DFT results

At the r²SCAN with HSE06's shift level, a-(TiO2)0.513(ZrO2)0.44(Nb2O5)0.047 (remark: a learned potential made the glass) shows a computed band gap energy by the Tauc method of 4.22 eV and a n (λ = 633 nm) of 2.328.